Simulation summary

Calculations on the reaction Ir(acac)(CO)2(g) + SiH2Cl2(g) → IrSi(s) + CH3C(O)CHCCH2(g) + 1/2 CO2(g) + 3/2 CO(g) + 2 HCl(g) + 1/2 H2O(g) (acac: acetylacetonate) with ωB97M-V with measured sublimation enthalpies and rev-vdW-DF2's formation energy of the solid (remark: this method missed its lab check) yield a reaction enthalpy at 298 K of 2.11 eV.
Calculations on a surface As atom (bonded to 2 Ga and As; level with the surface's top heavy atom; one of 4 alike) of GaAs(100)-(2×2), ending in As dimers with one H each with HSE06 ΔSCF on r2SCAN+rVV10 geometries (remark: its lab check passed, but had no case like this) yield a core-level As 3d5/2 binding-energy shift (relative to the substrate's own line) of 0.12 eV.
Calculations on SiH3(NSi2H6) adsorbed on methylated amorphous SiO2 with 2.8 Si-CH3/nm² and 1.4 OH/nm² (model of SiOCH) (1.45 nm² cell, gas at 10 Pa) with transition-state theory on rev-vdW-DF2//r2SCAN+rVV10 (remark: not checked against measurements; one patch of a glass that a learned potential made; the slab may have a lower form) yield a log10 of the equilibrium fractional coverage by the intact molecule, ignoring reactions (250 °C) of -8.3.
Calculations on interstitial C in β-Ga2O3 (space group C2/m) (charge +4, atom: Ga with 6 O at 1.84 to 2.36 Å, 2.6 Å from the defect) with HSE06 ΔSCF on r2SCAN geometries (remark: such values missed their lab check, which had only other elements) yield a core-level Ga 2p binding-energy shift (relative to the same site in the perfect crystal) of 2.37 eV and a core-level Ga 2p binding-energy shift (relative to the mean over Ga's sites in the perfect crystal) of 2.33 eV.
With PBE0-D3(BJ)//ωB97X-D3(BJ), we obtain for the reactant complex for gas-phase oxidative addition of NH3 to RhH(CO)3 to give RhH2(NH2)(CO)3 (singlet) (remark: not checked against measurements) an enthalpy at 298 K relative to the separated reactants of -43.3 kJ/mol.
With DD-PBE0, we obtain for the fluorine-on-oxygen substitutional defect in amorphous indium-gallium-zinc oxide (In:Ga:Zn molar ratio of 3:2:1) (at an O site originally bonded to Zn at 2.01 Å, In at 2.04 Å, In at 2.10 Å) (remark: a learned potential made the glass; not checked against measurements; one site in one model) a transition level below conduction band (+1/-1) of -0.36 eV.
Calculations on the reaction SiF3N(CH3)2* → N(CH3)2* + SiF3* on Si-terminated C54-TiSi2(111) with rev-vdW-DF2 (remark: not checked against measurements) yield a reaction energy (each species adsorbed separately) of -0.31 eV.
With transition-state theory on RPBE, we obtain for a single Ni self-adatom on Ni(111) under 1.5% biaxial compression (remark: not checked against measurements; only a scale, as the barrier is under 3 kT) a rate per path of hopping in the easiest direction (100 °C) of 1.4e+11 s⁻¹, a rate per path of hopping in the easiest direction (250 °C) of 3e+11 s⁻¹ and a rate per path of hopping in the easiest direction (400 °C) of 4.8e+11 s⁻¹.
Calculations on an O vacancy near the interface of an amorphous HfO2 layer on a WS2 monolayer (6.1 Å into the amorphous HfO2 from interface 1, at a site bonded to 3 Hf) with TASK (remark: one site in one model; one charge is only metastable; the same calculation in HSE06 missed its lab check) yield a transition level above valence band of monolayer WS2 (+1/0) of 2.90 eV.
Calculations on a Zn atom (bonded to 5 O; to 6 O without the defect; 2.67 Å from the defect) at interstitial H (charge -1; as a hydroxyl; nearest metals Zn at 2.3 Å, Zn at 2.4 Å, Ga at 2.7 Å, Zn at 2.7 Å and Ga at 2.7 Å) in amorphous multicomponent oxide with In, Ga and Zn cations in a mole ratio of 2:2:1 with HSE06 on r2SCAN geometries (remark: such values missed their lab check; a learned potential made the glass; the structure isn't a minimum in HSE06; metals trap two of the electrons, and in HSE06 such forms are almost never as stable as charge +1) yield a quadrupole coupling C_Q of ⁶⁷Zn of -29.1 MHz.
With r2SCAN + transition-state theory with r2SCAN vibrations, we obtain for LaSi2 (space group I4_1/amd) (stoichiometric crystal) (remark: this method missed its lab check on diffusion in compounds; leaves out a mechanism that could be faster; a lower path may exist) a Arrhenius activation energy at 300 °C of the net-transport (not tracer) diffusivity of whole formula units (along c) of 3.35 eV, a log10 of the net-transport (not tracer) diffusivity of whole formula units in cm²/s at 100 °C (along c) of -45.3, a log10 of the net-transport (not tracer) diffusivity of whole formula units in cm²/s at 300 °C (along c) of -29.5, a log10 of the net-transport (not tracer) diffusivity of whole formula units in cm²/s at 400 °C (along c) of -25.1, a prefactor of the net-transport (not tracer) diffusivity of whole formula units (along c) of 1 cm²/s and an activation volume of the net-transport (not tracer) diffusivity of whole formula units (along c) of 1.87 atomic volumes.
With LAK ΔSCF on r2SCAN geometries, we obtain for an O atom (neighbours Zn at 1.99 Å (which has 4 O), In at 2.10 Å (5 O), In at 2.15 Å (5 O)) in amorphous In-Zn mixed oxide with a molar In-to-Zn ratio of 2:1 (defect-free, quenched sample 1) (remark: not checked against measurements; a learned potential made the glass) a core-level O 1s binding-energy shift (relative to its element's mean in the defect-free film) of -0.02 eV.
With DD-PBE0, we obtain for N on O's site in amorphous In-Ga-Zn oxide (In:Ga:Zn = 3:1:2) (at an O site originally bonded to In at 2.07 Å, In at 2.13 Å, In at 2.15 Å) (remark: a learned potential made the glass; not checked against measurements, and a related check on crystals missed; a single hole may be bound too weakly; one site in one model; includes a lasting rearrangement of the glass) an effective correlation energy U of 0.99 eV.
Calculations on charge-compensated La-doped tetragonal Hf0.5Zr0.5O2 (P42/nmc) with La on 6.25% of cation sites and vacancies on 1.56% of O sites (stress-free, one quasi-random Hf15Zr15La2O63 cell) with DFT-r2SCAN (remark: the same calculation in r2SCAN+rVV10 missed its lab check; the tetragonal cell is distorted, and is tetragonal only on average) yield a mean static permittivity (at fixed strain) of 49.9, a lowest principal static permittivity (at fixed strain) of 21.4, a middle principal static permittivity (at fixed strain) of 44.4 and a highest principal static permittivity (at fixed strain) of 84.0.
Calculations on SiBrCl2* → SiCl2* + Br* on the Si-terminated TaSi2(10-12) surface with RPBE//rev-vdW-DF2 yield an activation barrier from the adsorbed reactant of 0.18 eV.
Calculations on the reaction BH3(g) + H* → BH2* + H2(g) (exchange with a surface group; the two bonds swap partners) at a surface Si atom at a step's edge on hydrogen-terminated Si(001)-2×1 surface with SB steps in the non-rebonded configuration (4.73 nm² cell) with r2SCAN+rVV10 (remark: not checked against measurements; a higher saddle may lie on the way; the saddle covers only a later part of the step) yield an activation barrier (from the adsorbed state) of 0.88 eV, a transition-state energy (relative to the separated reactants) of 0.04 eV and a reverse barrier (from the adsorbed products) of 0.15 eV.
Calculations on N on O's site in amorphous Ga-Zn oxide (Ga:Zn = 1:5) (at an O site originally bonded to Zn at 1.89 Å, Zn at 1.94 Å, Zn at 1.96 Å, Zn at 2.19 Å) with HSE06 (relaxed in HSE06) (remark: a learned potential made the glass; not checked against measurements, and a related check on crystals missed; the RPA puts such levels lower in energy; one site in one model) yield a transition level below conduction band (+1/-1) of 0.88 eV.
With harmonic transition-state theory on r2SCAN+rVV10//rev-vdW-DF2, we obtain for SiH2I* → SiHI* + H* on the Si-terminated Mo5Si3(110) surface (remark: the same calculation in rev-vdW-DF2 missed its lab check on barriers) a log10 of the forward rate constant in s⁻¹ (200 °C) of 5.6, a log10 of the forward rate constant in s⁻¹ (300 °C) of 7.0, a log10 of the forward rate constant in s⁻¹ (400 °C) of 8.0 and a log10 of the backward rate constant in s⁻¹ (300 °C, per site at unit coverages) of 5.7.
Calculations on antimony incorporated on the tungsten sublattice in 2H-WSe2 (in the growth that favours it most, with chemical potentials relative to the elements of -0.71 eV for Sb and -1.82 eV for W) with r2SCAN+rVV10 with HSE06 band edges (remark: not checked against measurements) yield a formation energy with Fermi level at valence band top (charge +1) of 3.53 eV, a formation energy with Fermi level at valence band top (charge 0) of 3.52 eV, a formation energy with Fermi level at valence band top (charge -1) of 4.07 eV, a formation energy with Fermi level at valence band top (charge -2) of 5.46 eV and a formation energy with Fermi level in mid gap of 3.32 eV.
Calculations on Cl on Se's site in 2H-MoSe2 (space group P63/mmc) with r2SCAN+rVV10 yield a distance from the Cl atom to its nearest neighbour, Mo (charge 0) of 2.48 Å, a displacement of the Cl atom from the lattice site (charge 0) of 0.07 Å, a distance from the Cl atom to its nearest neighbour, Mo (charge -1) of 2.53 Å and a displacement of the Cl atom from the lattice site (charge -1) of 0.03 Å.
With PBE0-D3(BJ)//ωB97X-D3(BJ), we obtain for the gas-phase dissociative ionization e⁻ + GaMe(NiPr2) → Ga(NiPr2)⁺ + CH3 + 2 e⁻ (remark: not checked against measurements) a thermochemical threshold energy at 0 K of 8.04 eV.
With PBE0-D3(BJ), we obtain for gaseous GaH2F a dipole moment of 2.35 D, a HOMO energy of -9.00 eV, a calculated HOMO-LUMO gap of 7.35 eV, a zero-point energy of 39.8 kJ/mol, a standard entropy at 298 K of 253 J/(mol K) and a harmonic wavenumber of the strongest infrared band of 2047 cm-1.
With scalar-relativistic r2SCAN, we obtain for an isolated neutral Nb–Pt atom pair (lowest electronic state found) an energy of the next electron configuration found above the lowest (1.5 Å apart) of 0.75 eV, an energy of the next electron configuration found above the lowest (1.6 Å apart) of 0.99 eV, an energy of the next electron configuration found above the lowest (1.8 Å apart) of 0.93 eV and an energy of the next electron configuration found above the lowest (2 Å apart) of 0.64 eV.
Calculations on HfCl3(NiPr2) → HfCl2(NiPr2) + Cl (gas phase) with r2SCAN-D4//ωB97X-D3(BJ) (remark: not checked against measurements) yield a bond dissociation energy at 0 K of 5.38 eV.